formula & symmetry & case & theory & remark & result & lab value \\
\hline
Ge2S3Se & #164 & - & rVV10 & - & volume 21.3 A^3/atom & - \\
ReRh2 & Cmcm & at 7.5 GPa & PET-OMat-S (machine-learned potential) & - & lowest zone-centre optic mode frequency (negative when imaginary) 94.80 cm⁻¹ & - \\
LaY4Cd & P4/mmm & - & HSEsol+SOC & - & calculated electronic band gap 0.00 eV & - \\
RbLiCdO2 & #12 & - & r²SCAN & - & static dielectric constant 8.9 & - \\
SnSi2Ge2 & #8 & - & SCAN & doubtful: it includes the strain energy of another functional's geometry & energy of mixing ΔE_mix (reference states: SnSi4 and SnGe4, both in space group C2/m) 21.48 meV/atom & - \\
Cd4ZnS4Se & #160 & biaxially strained by +3.6% in the (0001) plane & r²SCAN & - & lowest zone-centre optic mode frequency (negative when imaginary) 30.25 cm⁻¹; mean clamped-ion dielectric constant 5.778; n_avg (long-wavelength limit, mean over directions) 2.404 & - \\
Pb5Se4Te & R-3m & - & PET-MAD-S 1.6 (machine-learned potential) & - & elastic modulus C44 36.17 GPa; Poisson's ratio (Voigt–Reuss–Hill average) 0.292; longitudinal sound velocity vl (polycrystalline) 3.049 km s⁻¹; transverse sound velocity vt of the polycrystalline aggregate 1.653 km s⁻¹; Debye temperature from elastic wave velocities 175.4 K & - \\
Y2CBr2 & #166 & +2.4% shear, axes [11-20] and [0001] & HSE06+D3 & - & calculated electronic band gap 1.63 eV & - \\
TiGeO4 & #119 & biaxially strained by -2.4% in the (110) plane & rigid-ion Morse (force field) & - & volume 10.5 A^3/atom & - \\
B8 magnesium telluride & - & - & r²SCAN & - & static dielectric constant 18.4 & MgTe (β, wurtzite, P63mc): static permittivity = 6.1 \\
auric fluoride (AuF3) & #182 & - & PBEsol+D3(BJ) & without LO-TO splitting & top zone-centre optical mode 511 cm⁻¹ & - \\
AuInSSe & I212121 & - & GGA-PBEsol & - & calculated electronic band gap 0.00 eV & - \\